DFT results

Experiment gives SnSe2 (trigonal, P-3m1) a density of 6.01 g/cm³. Within HSE06+D3, SnSe2 (space group R-3m) is found to have a ρ of 5.627 g/cc, an average distance from each atom to its closest neighbor of 2.698 Å, a lattice parameter a of 3.813 Å and a mean bond length between the Sn site and its 6 nearest neighbours of 2.698 Å.

trigonal CV₂ (space group No. 164) (+2% biaxial strain in the (11-20) plane, other dimensions held) was studied in v2-sregTM (remark: doubtful: the average over energy may be far from the value at the Fermi level itself, and can even change the other way), where its density of electronic states g(E) within roughly 0.2 eV on either side of the Fermi level equals 0.455 states/eV per atom.

monoclinic BiFe₂Sr₂SbN (space group No. 8) was studied in PET-OMat-S (machine-learned potential), where its lowest zone-center optical phonon frequency (negative if imaginary) equals 65.57 cm⁻¹.

Within HSE06+BSE, tetragonal SiGeS₄ (space group No. 82) (-2% biaxial strain in the (100) plane) is found to have a binding energy of the first direct exciton of 0.491 eV, a spectral position of the lowest-energy bright exciton of 3.391 eV and a BSE refractive index at 589 nm of 2.518.